Computed values

r2SCAN meta-GGA gives TaNbMo2 (F-43m) a computed E_gap with SO coupling of 0.00 eV. r2SCAN+rVV10 predicts that Cs4TlSbCl12 (I41/amd) has a computed E_gap with SO coupling of 1.20 eV. HSE06 hybrid DFT predicts that W2La2N5H (Amm2) has a computed E_gap with SO coupling of 0.00 eV. r2SCAN meta-GGA predicts that Zn11Yb3 (Immm) has a computed E_gap with SO coupling of 0.00 eV.